## Ca2OS [Pmmn, #59]
PBEsol results
heat of formation: -2.6 eV per atom